Q: What does vdW-DF2 give for monoclinic La4Se3SO4 (space group Cm, no. 8)?
A: The mean electron mass is 0.46 m_e.